Calculated properties

## polar orthorhombic (Pca21) Hf0.5Zr0.5O2 with Ca on 3.12% of the cation sites, compensating vacancies on 1.56% of the O sites and uncompensated vacancies on 3.12% of the O sites, stress-free, one quasi-random Zr16Hf15CaO61 cell
r²SCAN results
remark: not checked against measurements
mean static permittivity (at fixed strain): 24.5
mean optical permittivity: 5.27
static permittivity along the long axis a (at fixed strain): 21.0
static permittivity along b (at fixed strain): 26.1
static permittivity along the polar axis c (at fixed strain): 26.4

## monoclinic Hf₀.₅Zr₀.₅O₂, space group P21/c, stress-free, Hf₁₆Zr₁₆O₆₄ SQS supercell, one configuration
r²SCAN+rVV10 results
mean static permittivity (at fixed strain): 18.5
lowest principal static permittivity (at fixed strain): 15.1
middle principal static permittivity (at fixed strain): 19.3
highest principal static permittivity (at fixed strain): 21.1

## rutile-type TiO₂, (001)-oriented film with 50% of the coherent strain on SnO₂, I4̄ symmetry, axes of the ideal rutile cell, a ≤ b, monodomain at 0 K and fixed strain
GGA-PBEsol results
remark: the same calculation in r2SCAN+rVV10 missed its lab check; undoped rutile TiO2 comes out much too soft
mean static permittivity: 202
static permittivity normal to the film: 335
static permittivity along a: 136
static permittivity along b: 136
static permittivity along c: 335

## tetragonal (P42/nmc) HfO2 with Gd on 12.5% of the cation sites and compensating vacancies on 3.12% of the O sites, stress-free, one quasi-random Hf28Gd4O62 cell
r²SCAN results
remark: the same calculation in r2SCAN+rVV10 missed its lab check; the tetragonal cell is distorted, and is tetragonal only on average; the cell is held, and may deform if free
mean static permittivity (at fixed strain): 30.5
lowest principal static permittivity (at fixed strain): 27.8
middle principal static permittivity (at fixed strain): 28.7
highest principal static permittivity (at fixed strain): 35.0

## rutile TiO₂ supercell (8 formula units) containing 1 oxygen vacancy and 2 Al substituting for Ti, lowest arrangement found, (110) film strained 50% of the way to the lattice of SnO2, space group P1, the ideal rutile cell's axes a ≤ b, single domain at 0 K and fixed strain
r²SCAN+rVV10 with PBEsol's Born charges and ε∞ results
remark: this method missed its lab check; functionals disagree on whether it's polar; the cell is polar, so this may be a frozen ferroelectric's response; undoped rutile TiO2 comes out much too soft
mean static permittivity: 84.1
static permittivity normal to the film: 49.5
static permittivity along a: 60.6
static permittivity along b: 66.0
static permittivity along c: 126

## monoclinic (P21/c) HfO2 with Al on 3.12% of the cation sites and Ta on 3.12% of the cation sites, stress-free, one quasi-random Hf30AlTaO64 cell
LDA results
mean static permittivity (at fixed strain): 17.8
lowest principal static permittivity (at fixed strain): 14.5
middle principal static permittivity (at fixed strain): 18.5
highest principal static permittivity (at fixed strain): 20.3

## O-deficient orthorhombic Pca2_1 Hf₀.₂₅Zr₀.₇₅O₂ with uncompensated vacancies on 4.69% of the O sites, stress-free, Zr₂₄Hf₈O₆₁ SQS supercell, one configuration
GGA-PBEsol results
remark: not checked against measurements
mean static permittivity (at fixed strain): 25.2
mean optical permittivity: 6.24
static permittivity along the long axis a (at fixed strain): 22.6
static permittivity along b (at fixed strain): 27.3
static permittivity along the polar axis c (at fixed strain): 25.6

## ZrO₂ (polar orthorhombic Pca2₁) doped with Dy on 12.5% of the cation sublattice and charge-balanced by vacancies on 3.12% of O sites, stress-free, Zr₂₈Dy₄O₆₂ SQS supercell, one configuration
r²SCAN+rVV10 results
remark: a more distorted form of the stress-free polar phase is lower
mean static permittivity (at fixed strain): 25.9
static permittivity along the long axis a (at fixed strain): 20.7
static permittivity along b (at fixed strain): 25.5
static permittivity along the polar axis c (at fixed strain): 31.5

## t-phase ZrO₂ (P42/nmc) with 3.12% Ca (cation-site basis) and 1.56% compensating O vacancies (O-site basis), epitaxially strained to the (111) plane of the polar phase at +1% biaxial strain, in its own lowest-energy orientation, single Zr₃₁CaO₆₃ SQS
r²SCAN results
remark: the same calculation in r2SCAN+rVV10 missed its lab check
mean static permittivity (at fixed strain): 55.8
static permittivity normal to the film (at fixed strain, with its fourfold axis at about 55° to the film's normal): 38.7
lowest principal static permittivity (at fixed strain): 19.6
middle principal static permittivity (at fixed strain): 51.4
highest principal static permittivity (at fixed strain): 96.4

## tetragonal (P42/nmc) ZrO2 with Lu on 6.25% of the cation sites and compensating vacancies on 1.56% of the O sites, clamped to the polar phase's (001) plane at -2% biaxial strain, in its own lowest orientation, one quasi-random Zr30Lu2O63 cell
GGA-PBEsol results
remark: the same calculation in r2SCAN+rVV10 missed its lab check
mean static permittivity (at fixed strain): 37.2
static permittivity normal to the film (at fixed strain, with its fourfold axis in the film's plane): 47.1
lowest principal static permittivity (at fixed strain): 21.9
middle principal static permittivity (at fixed strain): 41.6
highest principal static permittivity (at fixed strain): 48.1

## perovskite-type SrTiO₃ in which lanthanum replaces 1 of the strontium atoms and aluminum replaces 1 of the titanium atoms in 4 formula units, lowest arrangement found, (001) film clamped to the lattice of LaNiO3, space group P2, pseudocubic axes a ≤ b, single domain at 0 K and fixed strain
GGA-PBEsol results
remark: the same calculation in r2SCAN+rVV10 missed its lab check; for one orientation of the dopants; omits the quantum motion that keeps real SrTiO3 non-polar
mean static permittivity: 90.6
static permittivity normal to the film: 84.9
static permittivity along a: 66.8
static permittivity along b: 120
static permittivity along c: 84.9

## anatase TiO2 with 1 Al for Ti and 1 interstitial H in 16 formula units, lowest arrangement found, stress-free, space group P1, the ideal anatase cell's axes a ≤ b, single domain at 0 K and fixed strain
LDA results
remark: the same calculation in r2SCAN+rVV10 missed its lab check
mean static permittivity: 39.8
static permittivity along a: 46.8
static permittivity along b: 47.6
static permittivity along c: 25.2

## perovskite-type SrTiO₃ in which niobium replaces 1 of the titanium atoms and nitrogen replaces 1 of the oxygen atoms in 4 formula units, most favorable arrangement found, cell and ions relaxed, space group P4, pseudo-cubic axes with a ≤ b ≤ c, monodomain fixed-strain response at 0 K
r²SCAN+rVV10 with PBEsol's Born charges and ε∞ results
remark: this method missed its lab check; a very soft mode makes the permittivity uncertain along one axis; functionals disagree on whether it's polar; the cell is polar, so this may be a frozen ferroelectric's response; omits the quantum motion that keeps real SrTiO3 non-polar
mean static permittivity: 197
static permittivity along a: 276
static permittivity along b: 276
static permittivity along c: 39.4

## t-phase Hf₀.₅Zr₀.₅O₂ (P42/nmc) with 6.25% Gd (cation-site basis) and 1.56% compensating O vacancies (O-site basis), epitaxially strained to the (001) plane of the polar phase at +3% biaxial strain, in its own lowest-energy orientation, single Hf₁₅Zr₁₅Gd₂O₆₃ SQS
r²SCAN+rVV10 results
remark: this method missed its lab check; the tetragonal cell is distorted, and is tetragonal only on average
mean static permittivity (at fixed strain): 28.3
static permittivity normal to the film (at fixed strain, with its fourfold axis in the film's plane): 28.7
lowest principal static permittivity (at fixed strain): 22.8
middle principal static permittivity (at fixed strain): 30.0
highest principal static permittivity (at fixed strain): 32.1

## Nd-doped monoclinic ZrO₂ (P21/c) with Nd on 18.8% of cation sites and charge-compensating vacancies on 4.69% of O sites, stress-free, Zr₂₆Nd₆O₆₁ SQS supercell, one configuration
GGA-PBEsol results
mean static permittivity (at fixed strain): 21.4
lowest principal static permittivity (at fixed strain): 18.8
middle principal static permittivity (at fixed strain): 21.8
highest principal static permittivity (at fixed strain): 23.7

## polar orthorhombic (Pca21) ZrO2 with Si on 6.25% of the cation sites and Ce on 6.25% of the cation sites, stress-free, one quasi-random Zr28Si2Ce2O64 cell
r²SCAN+rVV10 results
mean static permittivity (at fixed strain): 27.9
static permittivity along the long axis a (at fixed strain): 22.8
static permittivity along b (at fixed strain): 28.7
static permittivity along the polar axis c (at fixed strain): 32.3

## 12.5 cat.% Gd + 6.25 cat.% Ti co-doped tetragonal HfO₂ (P42/nmc) with compensating O vacancies on 3.12% of O sites, stress-free, Hf₂₆Gd₄Ti₂O₆₂ SQS supercell, one configuration
r²SCAN+rVV10 results
remark: this method missed its lab check; the tetragonal cell is distorted, and is tetragonal only on average; nearer to cubic than to tetragonal
mean static permittivity (at fixed strain): 23.6
lowest principal static permittivity (at fixed strain): 20.5
middle principal static permittivity (at fixed strain): 24.8
highest principal static permittivity (at fixed strain): 25.6

## t-phase Hf₀.₅Zr₀.₅O₂ (P42/nmc) with 12.5% Al (cation-site basis) and 3.12% compensating O vacancies (O-site basis), epitaxially strained to the (111) plane of the polar phase at 0% biaxial strain, in its own lowest-energy orientation, single Hf₁₄Zr₁₄Al₄O₆₂ SQS
GGA-PBEsol results
remark: the same calculation in r2SCAN+rVV10 missed its lab check; the tetragonal cell is distorted, and is tetragonal only on average
mean static permittivity (at fixed strain): 27.0
static permittivity normal to the film (at fixed strain, with its fourfold axis at about 55° to the film's normal): 24.0
lowest principal static permittivity (at fixed strain): 21.8
middle principal static permittivity (at fixed strain): 27.6
highest principal static permittivity (at fixed strain): 31.5

## rutile TiO2, (101) film at 0% biaxial strain, space group P42/mnm, the ideal rutile cell's axes, single domain at 0 K and fixed strain
LDA results
remark: the same calculation in r2SCAN+rVV10 missed its lab check; functionals disagree over twofold along one direction; undoped rutile TiO2 comes out much too soft
mean static permittivity: 242
static permittivity normal to the film: 294
static permittivity along a: 195
static permittivity along b: 196
static permittivity along c: 336

## tetragonal (P42/nmc) ZrO2 with Sr on 3.12% of the cation sites and Mo on 3.12% of the cation sites, stress-free, one quasi-random Zr30SrMoO64 cell
GGA-PBEsol results
remark: the same calculation in r2SCAN+rVV10 missed its lab check
mean static permittivity (at fixed strain): 43.8
lowest principal static permittivity (at fixed strain): 22.4
middle principal static permittivity (at fixed strain): 49.9
highest principal static permittivity (at fixed strain): 59.2

## scandium and vanadium co-doped tetragonal-phase ZrO₂ (P42/nmc), at 9.38% and 9.38% of cation sites, respectively, stress-free, Zr₂₆Sc₃V₃O₆₄ SQS supercell, one configuration
r²SCAN results
remark: the same calculation in r2SCAN+rVV10 missed its lab check; the cell is held, and may deform if free
mean static permittivity (at fixed strain): 44.6
lowest principal static permittivity (at fixed strain): 21.5
middle principal static permittivity (at fixed strain): 50.3
highest principal static permittivity (at fixed strain): 62.0

## polar orthorhombic (Pca2_1) ZrO₂, Al on 12.5% of cation sites, Si on 6.25% of cation sites, compensating O vacancies on 3.12% of O sites, stress-free, Zr₂₆Al₄Si₂O₆₂ SQS supercell, one configuration
r²SCAN+rVV10 results
remark: the polar phase is strongly distorted; the cell is held, and may deform if free; linear only in small fields
mean static permittivity (at fixed strain): 29.2
static permittivity along the long axis a (at fixed strain): 20.9
static permittivity along b (at fixed strain): 28.2
static permittivity along the polar axis c (at fixed strain): 38.3

## t-phase HfO₂ (P42/nmc) with 6.25% Sr (cation-site basis) and 3.12% compensating O vacancies (O-site basis), epitaxially strained to the (111) plane of the polar phase at +2% biaxial strain, in its own lowest-energy orientation, single Hf₃₀Sr₂O₆₂ SQS
r²SCAN results
remark: the same calculation in r2SCAN+rVV10 missed its lab check; the tetragonal cell is distorted, and is tetragonal only on average
mean static permittivity (at fixed strain): 28.3
static permittivity normal to the film (at fixed strain, with its fourfold axis at about 55° to the film's normal): 23.4
lowest principal static permittivity (at fixed strain): 22.6
middle principal static permittivity (at fixed strain): 29.5
highest principal static permittivity (at fixed strain): 32.7

## tetragonal P42/nmc ZrO₂ with Sn substituting 18.8% of the cations, stress-free, Zr₂₆Sn₆O₆₄ SQS supercell, one configuration
HSE results
remark: the same calculation in r2SCAN+rVV10 missed its lab check; the tetragonal cell is distorted, and is tetragonal only on average
mean static permittivity (at fixed strain): 60.3
lowest principal static permittivity (at fixed strain): 18.1
middle principal static permittivity (at fixed strain): 70.9
highest principal static permittivity (at fixed strain): 91.8